{"formula": "Lu4SiSe3", "sg": "I4/mmm", "xc": "PET-OMat-S (machine-learned potential)", "lowest optical phonon at the zone centre (negative if imaginary) [cm⁻¹]": 54.12}
{"formula": "AlGaSe2", "sg": "P-6m2", "xc": "r2SCAN+rVV10", "onset of strong absorption (10 per μm) [eV]": 3.076, "reflectance at 589 nm [%]": 23.89, "refractive index at 589 nm": 2.911, "extinction coefficient at 589 nm": 0.060, "refractive index at 193 nm": 1.801, "extinction coefficient at 193 nm": 2.271}
{"formula": "Ba3SrTa2O9", "sg": "P-3m1", "xc": "SevenNet-l3i5 (machine-learned potential)", "energy of formation [eV/atom]": -2.98}
{"formula": "ZrAg2MgSe4", "sg": "I-4", "case": "ε_biax = +3.6% in the (001) plane, all other strains zero", "xc": "LDA", "mean electron mass [m_e]": 0.70}
{"formula": "Zr3Ba4Te10", "sg": "I4/mmm", "xc": "PBEsol", "density of states within about 0.4 eV of the Fermi level [states/eV per atom]": 0.236}
{"formula": "W3Mo3Si2", "sg": "R32", "case": "(0001)-plane biaxial strain: +2%", "xc": "HSE06", "density of states within about 0.2 eV of the Fermi level [states/eV per atom]": 0.340, "energy relative to the unstrained cell [meV/atom]": 17.26, "mean in-plane stress, positive in tension [GPa]": 9.186}
{"formula": "SnAl4SiTe2", "sg": "I-4", "case": "at the lattice parameters of Al4SnSiSe2", "xc": "HSE06", "mean electron mass [m_e]": 0.29}
{"formula": "magnesium orthosilicate", "sg": "P-3m1", "case": "ε_biax = -2.4% in the (0001) plane, all other strains zero", "xc": "HSE06", "theoretical smallest direct gap [eV]": 6.997, "hole mass (harmonic mean over directions) [m_e]": 3.502, "mean in-plane stress, positive in tension [GPa]": -7.305, "experiment": "unstrained Mg2SiO4 (forsterite, Pnma): band gap = 8.7 eV (300 K, normal-incidence specular reflectance)"}
{"formula": "Nb7V", "sg": "P4/mmm", "xc": "GFN1-xTB (tight binding)", "remark": "without LO-TO splitting", "top optical phonon [cm-1]": 213}
{"formula": "Mn2HfP2", "sg": "I4/mmm", "xc": "SevenNet-l3i5 (machine-learned potential)", "remark": "doubtful: it relaxed to a cell whose proportions differ from the given one's by over 8%; without LO-TO splitting", "top optical phonon [cm-1]": 442}
{"formula": "Hg3Mg2SSe4", "sg": "R3m", "xc": "PBEsol", "energy of formation [eV/atom]": -0.59}
{"formula": "Cu3La3Sb4", "sg": "I-43d", "case": "(110)-plane biaxial strain: -1.5%", "xc": "r²SCAN", "median energy of the optical transitions [eV]": 2.428, "energy relative to the unstrained cell [meV/atom]": 5.670, "mean in-plane stress, positive in tension [GPa]": -2.503}
{"formula": "Pt7Mn", "sg": "R-3m", "xc": "OFR2", "remark": "doubtful: it includes the strain energy of another functional's geometry", "energy of formation [eV/atom]": -0.21}
{"formula": "Rh3Mn2Ge", "sg": "P-3m1", "xc": "PBEsol", "lattice constant a [Å]": 4.234, "lattice constant c [Å]": 5.200, "density [g/cm³]": 10.10, "mean distance to the nearest neighbour [Å]": 2.586, "shortest distance from Rh to its first shell of neighbours [Å]": 2.584, "longest distance from Rh to its first shell of neighbours [Å]": 2.610}
{"formula": "C6H2Cl2O4", "sg": "P21/c", "case": "at 6 gigapascals", "xc": "HSE06+D3(BJ)", "theoretical smallest direct gap [eV]": 1.711, "hole mass (harmonic mean over directions) [m_e]": 2.095}
{"formula": "NiPt2Hf3Si3", "sg": "Imm2", "xc": "SCAN", "remark": "doubtful: it includes the strain energy of another functional's geometry", "energy of formation [eV/atom]": -1.13}